CaIr$_3$RhY [R3m] / WC (remark: doubtful: it includes the strain energy of another functional's geometry) / E$_{mix}$ (ref. CaYIr$_4$ and CaYRh$_4$, both F$\bar{4}$3m) -8.295 meV/atom